Computed values

Formula  System  Functional  Remark  Result
freestanding Hf<sub>0.5</sub>Zr<sub>0.5</sub>O<sub>2</sub> membrane with (100) faces and 6 cation layers, derived from the polar oIII polymorph (Pca2_1)  polar axis c, Hf and Zr in alternate planes, 1×2 cell, bare, doped with 2 Gd for Hf and 1 O vacancy per 51 Å² cell, dopants in the outermost cation layer at the face with the lower vacuum level before doping  one-shot HSE06 on r2SCAN+rVV10 orbitals and geometries  not checked against measurements; the doped film is only metastable  solution energy (taking up bixbyite Gd2O3 and giving off monoclinic HfO2) 0.122 eV per Gd
amorphous In-Ga-Zn oxide (In:Ga:Zn = 10:1:1)  O atom (neighbours Zn at 1.98 Å (which has 4 O), In at 2.17 Å (5 O), In at 2.19 Å (5 O), In at 2.47 Å (6 O); 2.48 Å from the defect) at interstitial H (charge 0; as H on metal; nearest metals Zn at 1.7 Å, In at 2.2 Å, In at 2.8 Å, In at 3.0 Å and Ga at 3.2 Å)  LAK on r2SCAN geometries  a learned potential made the glass; the structure isn't a minimum in HSE06; this form is never the stable one in HSE06  isotropic ¹⁷O hyperfine coupling -33.3 MHz; principal ¹⁷O hyperfine value (smallest in size) -14.8 MHz; principal ¹⁷O hyperfine value (middle in size) -15.0 MHz; principal ¹⁷O hyperfine value (largest in size) -70.1 MHz